Within r2SCAN+D3(BJ), a neutral missing Pd atom in PdNb3Ti4 in Pmmm (32-atom cell) is found to have an average DOS within approximately ±0.4 eV of the Fermi level of 1.428 states/eV per atom.
Within r²SCAN, a neutral Ti vacancy (site 1 of 2) in TiNbC in R3m (24-atom cell) is found to have an average nearest-neighbor outward relaxation at the defect site of 0.027 Å and a max. displacement of host atoms of 0.079 Å.
The (10-10) surface of Mn3Ga in P63/mmc (8.8 Å film) was studied in MACE-MPA-0 (machine-learned potential) (remark: not the ground state), where its surface energy per unit area equals 1.80 J/m^2.
Within GGA-PBEsol, SnNiCoZr in F-43m (remark: without LO-TO splitting) is found to have a highest-frequency Γ mode without LO–TO splitting of 200 cm⁻¹.
Within r²SCAN, PtMo3Se2S2Te4 in Cm is found to have a heat of formation of -0.49 eV/atom.
Within HSE, a neutral missing Sc atom (next to 1 Bi, 2 Ge and 3 Te) in Sc8Ge3BiTe4 in R-3m (32-atom cell) is found to have an average DOS within approximately ±0.4 eV of the Fermi level of 0.191 states/eV per atom.
Within HISS, the (11-20) surface of Ta2WMoP4 in P-6m2 (8.1 Å film) (remark: doubtful: it includes the strain energy of another functional's geometry) is found to have a surface energy per unit area of 2.81 J/m^2.
A Br dopant on a Te site in Sc5SbTe4 in I4/m (1 in 12) was studied in r²SCAN, where its a-axis lattice constant equals 9.321 Å, its lattice parameter c equals 5.869 Å, its mean dopant–neighbour distance over the 6 closest atoms equals 3.141 Å and its per-atom volume change ΔV/V_0 equals -0.116 %.
Within SevenNet-0 (machine-learned potential), a Hf dopant on a Ta site in PdTa2Se6 in C2/m (1 in 6) (remark: doubtful: it includes the strain energy of another functional's geometry) is found to have a substitution energy E_sub of -1.10 eV.
the Zn6S5Te (100) surface in C2 (5.8 Å film) was studied in DFT-LDA, where its EA equals 3.81 eV.
The (001) face of CoPSe (cobalt phosphoselenide) in Pbca (11.1 Å film) was studied in r²SCAN, where its EA equals 4.56 eV.
the Sn2Pb3S2Te3 (010) surface in Cm (6.5 Å film) was studied in r²SCAN, where its valence band maximum below the vacuum level equals 4.48 eV.